Calculated properties

compound; space group; case; theory; workfunction [eV]
Ge2Se3; R-3m; (0001) surface; r2SCAN+rVV10; 5.14
Sc5Sn4 (010); #62; -; DFT-r2SCAN; 4.80
Sc4Bi2O; I4/mmm; (001) surface; DFT-r2SCAN; 2.89
TiCrAs2 (01-11); #164; -; DFT-r2SCAN; 4.14